- 4H-SiC(0001), with one OH on each top Si atom, band of the antisymmetric Hf-N stretch of N bonded to two C and Hf (mixed with the skeletal bend at N bonded to two C and Hf; rock of CH3 bonded to N; one mode per cell) at the reacting site after the step O-H* + Hf(NMe2)4 → O-Hf(NMe2)3* + HNMe2, 1.0 nm² cell: rev-vdW-DF2 (remark: not checked against measurements; an idealized termination; the product may have lower forms; less sure, as it couples to atoms that were held) infrared intensity per cell for polarization perpendicular to the surface 0.8 km/mol
- antipolar orthorhombic (Pbca) ZrO2 with Ga on 6.25% of the cation sites and compensating vacancies on 1.56% of the O sites, clamped to the polar phase's (111) plane at +1% biaxial strain, in its own lowest orientation, one quasi-random Zr30Ga2O63 cell: r2SCAN+rVV10 (remark: not checked against measurements) calculated bandgap (counting any defect levels) 4.14 eV
- SnF4(001), reaction Sn(CF3COO)* + F* + CF3COOH(g) → Sn(CF3COO)2* + HF(g) at a top Sn atom (originally bonded to 6 F), 1.65 nm² cell: HSE06-D3(BJ)//r2SCAN+rVV10 (remark: not checked against measurements; a state may be metastable) reaction energy ΔE for taking up the ligand 0.59 eV
- α-cristobalite SiO₂(101) surface with 4.9 single silanol groups per nm², band of the bend of OH bonded to Si (mixed with the Si-O stretch of OH bonded to Si; motion of the slab's own bonds; the lower in wavenumber of 2 such; one mode per cell) at the reacting site before the step O-SiMe3* + SiCl4 → O-SiCl3* + SiMe3Cl (earlier: SiMe3(NMe2) binds at O-H and loses NMe2 as HNMe2), cell area 1.6 nm²: HSE06-D3(BJ) (remark: such values missed their lab check in r2SCAN+rVV10) harmonic wavenumber 889 1/cm
- rock-salt MgO with 1 Li for Mg and 1 F for O in 16 formula units, lowest arrangement found, stress-free, space group I4mm, pseudocubic axes a ≤ b ≤ c, single domain at 0 K and fixed strain: LDA (remark: not checked against measurements; r2SCAN+rVV10 misses the rise in permittivity seen in real (Be,Mg)O films) effective k value along c over ±1 MV/cm 9.76, field-induced polarization at 1 MV/cm along the c axis 0.78 μC/cm², energy storage density at 1 MV/cm along c 0.39 J/cm³
- hydrogenated a-SiC containing 42 atom % H (Si₄₀C₄₄H₆₀ supercell), reaction Si-C + H2S → Si-SH + H-C of one molecule with one Si-C bond, one Si–C bond (1.9 Å, chosen for a low saddle-point energy), Si under attack 4-fold coordinated by C, leaving C 4-fold by Si at 84°, 104° and 136° to the bond: rev-vdW-DF2 on r2SCAN+rVV10 geometries (remark: barely checked against measurements; the glass is a bond-switching model; probably about 0.2 eV too low, to judge by coupled cluster on molecules) energy of the transition state with respect to the separated reactants (free molecule and glass) 1.32 eV, ETS − E(lowest state of the molecule beside the bond) 1.27 eV
- O vacancy in an W(110)/amorphous Al₂O₃/W(110) stack with 6.2 more O per nm², N = 8.8×10¹³ cm⁻², a-Al₂O₃ site coordinated to 3 Al, 5.7 Å from the electrode's outermost plane at interface 2: r2SCAN (remark: one site in one model) equilibrium defect charge state at the electrode's Fermi level 0.00 e, defect-to-electrode electron transfer (Bader charge analysis) 0.01, shortest Al-Al distance across the vacancy 2.88 Å
- gas-phase ion-pair formation e⁻ + Cr(CO)4(NMe3) → Cr(CO)3(NMe3)⁻ + CO⁺ + e⁻: PBE0-D3(BJ)//ωB97X-D3(BJ) (remark: not checked against measurements; the double hybrid and the other functionals disagree) thermodynamic energy threshold E_thr at 0 K 14.93 eV
- amorphous In-Ga-Zn oxide (In:Ga:Zn = 3:1:1), In atom (bonded to 6 O at 2.12 to 2.25 Å) (the lower in coupling of 2 such), defect-free, quenched sample 7: HSE06 on r2SCAN geometries (remark: such values missed their lab check, which had only other elements; a learned potential made the glass) ¹¹⁵In quadrupolar coupling constant C_Q -166 MHz
- hafnon (hafnium silicate), Sn_Hf defect, net spin moment: 1 μB for charge -1, 0 μB for charge -2: HISS (remark: one charge is never the lowest (negative U); such barriers missed their lab check, and real ones can be far lower) electron capture barrier Eb (classical, CCD, initial charge state q = -1) 0.18 eV, activation barrier for capture of an electron at charge -1, Marcus model 0.18 eV
- polar orthorhombic (Pca21) HfO2 with Sc on 6.25% of the cation sites and compensating vacancies on 1.56% of the O sites, (111) film at -2% biaxial strain, one quasi-random Hf30Sc2O63 cell, uniform polarization reversal with the polar and spacer layers swapping roles: r2SCAN+rVV10 (remark: this method missed its lab check; real films switch at far lower fields) intrinsic Ec from the steepest slope of the path (forward) 14.0 MV/cm, backward-switching intrinsic Ec, from the steepest gradient of the energy–polarization path 12.9 MV/cm
- low-density amorphous structure of InGaZnO₄ at 4.75 grams per cubic centimetre, hydroxyl's H at interstitial H (charge +1): r2SCAN (remark: such values missed their lab check, which had only other elements; a learned potential made the glass; some sites aren't minima in HSE06; some sites include a lasting rearrangement of the glass) size of the quadrupole coupling C_Q of ²H (mean over the 4 sites where its O is bonded to 1 In, 1 Ga and 1 Zn) 0.263 MHz
- BH₃(a) → BH₂(a) + H(a) on the Mo(321) surface with a preadsorbed bromine density of 7.2 atoms/nm², surface cell area 1.11 nm²: harmonic transition-state theory on r2SCAN+rVV10//rev-vdW-DF2 (remark: the same calculation in rev-vdW-DF2 missed its lab check on clean surfaces' barriers; any barrier to entering the layer is left out) log10 of the reactive sticking coefficient at 300 °C, neglecting site blocking by the layer 0.0
- amorphous In-Ga-Zn-O (In:Ga:Zn = 2:3:1), Zn atom (with a share of the trapped electrons; neighbours O at 2.04, 2.05 and 2.29 Å; nearest metal Ga at 2.54 Å; 1.56 Å from the defect) at an O vacancy with one H 2.5 Å away (charge -1; as H on metal; the missing O was bonded to 2 Ga and 1 Zn; the metals nearest to the vacant site are Ga at 1.4 Å, Zn at 1.6 Å, Ga at 2.9 Å, Ga at 3.4 Å and Zn at 3.4 Å): HSE06 on r2SCAN geometries (remark: such values missed their lab check; a learned potential made the glass; metals trap two of the electrons, and in HSE06 such forms are almost never as stable as charge +1) C_Q(⁶⁷Zn) 23.5 MHz, quadrupolar asymmetry parameter ηQ 0.40
- bare WC(0001), ending in W, ordered monolayer of the thiol C10H5F17S (R-SH → RS* + ½ H2, R = 1H,1H,2H,2H-perfluorodecyl), areal density 3.42 nm⁻², 1-molecule supercell: optB88-vdW on rev-vdW-DF2 geometries (remark: not checked against measurements) energy change per molecule on reaction of the gas with the uncoated surface (negative if energy is released) -3.56 eV
- bare Ta(110), surface Ta atom (bonded to 2 H and 10 Ta; level with the adsorbate-free surface's top heavy atom; one of 2 alike) beside reacted SiH3(NiPr2) (split into C6H14NSi (on Ta) and 3 × H (on Ta)), coverage 0.81 per nm²: r2SCAN+rVV10 (remark: other products may be lower) smallest bond length d(Ta–H) 1.99 Å, longest Ta–H bond length 2.02 Å, smallest bonded Ta–Ta distance 2.80 Å, maximum Ta–Ta bond length 3.29 Å